First-principles data

[r2SCAN+rVV10] bare Cu(111) slab, B atom (in BBr2; bonded to 2 Br, and to 3 Cu of the surface) of reacted BBr3 (split into BBr2 (on Cu) and Br (on Cu)), surface coverage 1.14 nm⁻² (remark: other products may be lower): minimum bond distance r_min(B–Br) = 1.98 Å, distance from B to its farthest bonded Br neighbor = 2.02 Å, shortest B(adsorbate)–Cu(surface) bond length = 2.04 Å, maximum B–Cu bond distance to the substrate = 2.19 Å, height relative to the topmost heavy atom of the surface before adsorption = 1.6 Å